DFT-r2SCAN predicts that CaMg₂Ge₂ (I4/mmm) has a density of 3.51 g/cm³, an energy above competing phases of 44 meV/atom, a cohesive energy of 3.13 eV/atom and a states at Fermi level of 0.28 per eV per atom.

DFT-r2SCAN gives MgCoGa (P4/nmm) a density of 5.38 g/cm³, a cohesive energy of 3.20 eV/atom and a states at Fermi level of 0.321 per eV per atom.

r²SCAN+U predicts that NiMnF₆ (R-3) has a density of 4.12 g/cm³ and an energy above competing phases of -75 meV/atom.

DFT-PBEsol predicts that KCd2 (Fd-3m) has a density of 5.16 g/cm³ and a states at Fermi level of 0.48 per eV per atom.

r²SCAN+rVV10 predicts that ordered Na₀.₅Li₁.₅ZnCl₄ (R-3m) has a density of 2.69 g/cm³, an energy above competing phases of 13 meV/atom and a cohesive energy of 3.24 eV/atom.

Measurements on AuIn2 (Fm-3m) find a density of 10.3 g/cm³. DFT-r2SCAN gives blue gold (AuIn₂) a density of 9.99 g/cm³, a cohesive energy of 3.05 eV/atom and a states at Fermi level of 0.33 per eV per atom.

Experimentally, NaBO2 (hexagonal, R-3c) has a density of 2.46 g/cm³ (293 K). DFT-r2SCAN predicts that NaBO₂ (R-3c) has a density of 1.57 g/cm³, an energy above competing phases of 98 meV/atom and a cohesive energy of 5.57 eV/atom.

DFT-r2SCAN predicts that TiTa₂S₆ (P-31m) has a density of 5.44 g/cm³, an energy above competing phases of 6 meV/atom, a cohesive energy of 5.55 eV/atom and a states at Fermi level of 0.43 per eV per atom.

DFT-r2SCAN predicts that BaBC3N3 (R-3c) has a density of 3.01 g/cm³, an energy above competing phases of 489 meV/atom and a cohesive energy of 6.01 eV/atom.

DFT-PBEsol predicts that Sr4NiPt (R-3m) has a density of 4.67 g/cm³ and a states at Fermi level of 0.36 per eV per atom.

r²SCAN+rVV10 gives MgPtSi (Pnma) a density of 8.63 g/cm³, an energy above competing phases of -6 meV/atom, a cohesive energy of 5.01 eV/atom and a states at Fermi level of 0.27 per eV per atom.

r²SCAN+rVV10 predicts that ordered RbHg₀.₅Zn₀.₅P (P-6m2) has a density of 4.99 g/cm³, an energy above competing phases of 59 meV/atom and a cohesive energy of 2.29 eV/atom.

DFT-r2SCAN gives Li₂ZnSe₂ (P3m1) a density of 4.12 g/cm³, an energy above competing phases of 37 meV/atom and a cohesive energy of 3.10 eV/atom.

r²SCAN+rVV10 predicts that LiYSe₂ (R-3m) has a density of 4.61 g/cm³, an energy above competing phases of -61 meV/atom and a cohesive energy of 4.81 eV/atom.

r²SCAN+rVV10 predicts that LuScS3 (Imm2) has a density of 4.65 g/cm³ and a cohesive energy of 5.86 eV/atom.

r²SCAN+rVV10 predicts that Tl₃LaCu₂Te₄ (C2/m) has a density of 7.32 g/cm³, an energy above competing phases of 45 meV/atom and a cohesive energy of 3.58 eV/atom.

DFT-r2SCAN gives Mg2IrSi (P63/mmc) a density of 6.72 g/cm³, an energy above competing phases of -74 meV/atom, a cohesive energy of 4.45 eV/atom and a states at Fermi level of 0.18 per eV per atom.

Measurements on BaAl2O4 (P63) find a density of 3.99 g/cm³. DFT-r2SCAN predicts that high-temperature hexagonal BaAl₂O₄ has a density of 4.07 g/cm³, an energy above competing phases of -20 meV/atom and a cohesive energy of 6.26 eV/atom.

r²SCAN+rVV10 predicts that Ca₂Ag₂Sn₂Te₅ (P-3m1) has a density of 5.92 g/cm³, an energy above competing phases of 35 meV/atom and a cohesive energy of 3.54 eV/atom.

DFT-r2SCAN predicts that layered perovskite RbLaTa₂O₇ has a density of 6.87 g/cm³, an energy above competing phases of 14 meV/atom and a cohesive energy of 6.88 eV/atom.

vdW-DF-cx gives PdPtTe₃ (R-3m) a density of 9.68 g/cm³, an energy above competing phases of 10 meV/atom and a states at Fermi level of 0.34 per eV per atom.

DFT-r2SCAN gives SrCuAg (Imm2) a density of 6.21 g/cm³, a cohesive energy of 2.98 eV/atom and a states at Fermi level of 0.362 per eV per atom.

DFT-r2SCAN predicts that CaFeAsH (P4/nmm) has a density of 4.50 g/cm³, an energy above competing phases of -16 meV/atom and a cohesive energy of 3.69 eV/atom.

optB86b-vdW gives Ti3N3ICl2 (Pmmm) a density of 4.00 g/cm³ and a states at Fermi level of 0.175 per eV per atom.

DFT-r2SCAN predicts that CaCu₂S₂ (P-3m1) has a density of 4.49 g/cm³ and an energy above competing phases of 19 meV/atom.

r²SCAN+rVV10 gives Cs₂In₂Sb₂O₇ (P-3m1) a density of 4.70 g/cm³, an energy above competing phases of 107 meV/atom and a cohesive energy of 4.15 eV/atom.

DFT-r2SCAN gives CaIn₆Sn₂ (Fmmm) a density of 6.70 g/cm³, a cohesive energy of 2.70 eV/atom and a states at Fermi level of 0.49 per eV per atom.

r²SCAN+rVV10 predicts that Cu3GaTe2I2 (P-4m2) has a density of 5.94 g/cm³, an energy above competing phases of 34 meV/atom and a cohesive energy of 3.16 eV/atom.

r²SCAN+rVV10 gives KNaBe2F6 (P1) a density of 2.32 g/cm³ and a cohesive energy of 4.87 eV/atom.

DFT-r2SCAN gives Cs2OsO4 (Cmc21) a density of 5.08 g/cm³ and a cohesive energy of 4.47 eV/atom.

DFT-r2SCAN predicts that Zr₂Nb₂MoAl (Amm2) has a density of 7.16 g/cm³, a cohesive energy of 5.77 eV/atom and a states at Fermi level of 1.162 per eV per atom.

DFT-r2SCAN gives MoPN (P3m1) a density of 6.36 g/cm³ and an energy above competing phases of 6 meV/atom.